Cs₂YbP₂O₇ in Cm | r2SCAN | computed band-gap energy 0.2 eV